- Sr6CdSnB6O18 (R-3): r2SCAN field gradient Vzz (Sn) 2.39 ×10²¹ V/m², field gradient's asymmetry (Sn) 0.00, field gradient Vzz (B) 2.68 ×10²¹ V/m², field gradient's asymmetry (B) 0.34, quadrupole coupling size (B) 2.63 MHz, highest NQR line (B) 1.34 MHz
- rubidium erbium scandium selenide (Rb3ErSc2Se6) (C2/m): r2SCAN+rVV10 shifted to the HSE06 gap refractive index at long wavelengths 2.35, electronic permittivity 5.51, refractive index at 589 nm 2.53, birefringence at long wavelengths 0.135, birefringence at 589 nm 0.203, onset of direct absorption at 1 per μm 3.18 eV
- zirconium ruthenium nitride (Zr3RuN) (Cmcm): r2SCAN mean Bader charge (Zr) 1.42 e, mean Bader charge (Ru) -2.33 e, mean Bader charge (N) -1.92 e
- intermetallic LaCuAgSn2 (I-4m2): r2SCAN interband ε2 (0.5 eV) 19, interband ε2 (0.75 eV) 31, interband ε2 (1 eV) 36, interband ε2 (1.25 eV) 24, interband ε2 (1.5 eV) 18, interband ε2 (2 eV) 18
- intermetallic Pd6AgAu (C2/m): r2SCAN states at the Fermi level per eV per atom of its element (Pd 4d) 1.28, states at the Fermi level per eV per atom of its element (Ag 4d) 0.11, states at the Fermi level per eV per atom of its element (Au 5d) 0.27
- FeTi3S6 (R-3): r2SCAN log moment slope with log volume 1.40, hydrostatic bulk modulus 66.9 GPa
- C26H24Cl2CoN4O8 (P-1): r2SCAN+rVV10 shifted to the HSE06 gap refractive index at 589 nm (at 30° from c) 1.64, refractive index at 589 nm (at 38° from b) 1.69, refractive index at 589 nm (at 30° from a) 1.89
- intermetallic Pd2NiGa (Fmmm): r2SCAN calculated band gap 0.00 eV
- B3 beryllium sulfide: r2SCAN electron density of states mass 0.84 m_e, effective density of conduction states at 300 K 1.9e+19 per cm³, distance to the next conduction band 1.75 eV, hole mass 0.68 m_e, hole density of states mass 2.3 m_e, effective density of valence states at 300 K 8.6e+19 per cm³
- potassium cobalt chromium selenide (KCoCrSe3) (P2_1/m): r2SCAN bulk over shear modulus 1.57, longitudinal sound speed 3.52 km/s, transverse sound speed 2.07 km/s, mean sound speed 2.29 km/s, Debye temperature 236 K, minimum lattice thermal conductivity 0.51 W/(m K)
- HoErAc2O6 (P21/c): r2SCAN (remark: 4f levels left out) energy above hull 0.0 meV/atom, density 9.33 g/cm³
- MnP3 (Pnma): r2SCAN field gradient Vzz (Mn) 4.46 ×10²¹ V/m², field gradient's asymmetry (Mn) 0.29, quadrupole coupling size (Mn) 35.6 MHz, highest NQR line (Mn) 10.5 MHz
- gold bismuth antimonide (AuBiSb) (P2_13): r2SCAN+rVV10 interband ε2 (3 eV) 17, interband ε2 (5 eV) 4.9
- La2SrGeN (P4/mmm): r2SCAN+rVV10 quadrupole coupling size (La) 166 MHz, highest NQR line (La) 35.6 MHz, field gradient Vzz (Ge) 1.24 ×10²¹ V/m², field gradient's asymmetry (Ge) 0.00, quadrupole coupling size (Ge) 5.87 MHz, highest NQR line (Ge) 0.978 MHz
- LiLuC2O6 (R-3): r2SCAN mean Bader basin volume (Li) 3.3 Å³, mean Bader basin volume (Lu) 11.9 Å³, mean Bader basin volume (C) 3.0 Å³, mean Bader basin volume (O) 13.8 Å³
- Sr2LaRh9 (R-3m): r2SCAN states at the Fermi level per eV per atom of its element (Sr 4d) 0.18, states at the Fermi level per eV per atom of its element (La 5d) 0.30, states at the Fermi level per eV per atom of its element (La 4f) 0.052, states at the Fermi level per eV per atom of its element (Rh 4d) 0.97
- Ti5Zn2Sn (I4/mmm): r2SCAN field gradient Vzz (Zn) -4.83 ×10²¹ V/m², field gradient's asymmetry (Zn) 0.00, quadrupole coupling size (Zn) 14.2 MHz, highest NQR line (Zn) 4.27 MHz, field gradient Vzz (Sn) 2.06 ×10²¹ V/m², field gradient's asymmetry (Sn) 0.00
- Sc4Ru5Sn (P4/mmm): r2SCAN nearest neighbours (Ru–Sn) 2.74 Å, nearest neighbours (Sc–Ru) 2.76 Å
- intermetallic Ni2Ir (C2/m): r2SCAN nearest neighbours (Ni–Ni) 2.51 Å, nearest neighbours (Ni–Ir) 2.54 Å
- barium calcium selenide (Ba3CaSe4) (P4/mmm): r2SCAN+rVV10 shifted to the HSE06 gap refractive index at 589 nm (across c) 2.34, refractive index at 589 nm (along c) 2.35
- barium vanadium oxide (BaVO3) (P1): r2SCAN+U largest spin moment within a sphere 1.40 μB
- MnCo5Pt6 (P2/m): r2SCAN mean Bader basin volume (Mn) 9.7 Å³, mean Bader basin volume (Co) 10.2 Å³, mean Bader basin volume (Pt) 17.3 Å³
- Ca2Pd8As (Amm2): r2SCAN nearest neighbours (Pd–As) 2.31 Å, nearest neighbours (Pd–Pd) 2.65 Å, nearest neighbours (Ca–Pd) 2.99 Å
- LiUO2(PO4)·4H2O (P4/n): HSE06 calculated band gap 4.86 eV